DFT results

crystal; case; theory; remark; 0 K emission peak width (FWHM) for capture of a CBM electron by the +2 charge state [eV]; FWHM at 0 K of the luminescence from hole capture by a centre of charge +1 [eV]
beta-silicon nitride; (Mg(Si)–Si(N)) defect complex, on the N site with 3 Si neighbours at a mean 1.73 Å, net spin 1 μB at charge +2 and 0 μB at charge +1, in a metastable form at charge +2; HISS; such values missed their lab check; 0.71; 0.62